DFT results

When a C atom (in C8H17N2Ni; bonded to 3 H and C; 1.1 Å above the adsorbate-free surface's top heavy atom) of the adsorbed product of the step O-H* + Ni(iPr-amd)2 → O-Ni(iPr-amd)* + HiPr-amd (iPr-amd = N,N'-diisopropylacetamidinato) on α-cristobalite SiO2(101) with 4.9 single silanols per nm² (coverage 0.61 per nm²) is calculated with r2SCAN on r2SCAN+rVV10 geometries (remark: the product may have lower forms), the Bader charge of C (ground state) is -0.02 e, the Bader charge of C (with the core hole, counting its charge) is -1.11 e and the adsorbate's gain of Bader electrons with the core hole (which overstates the charge transfer) is 0.07.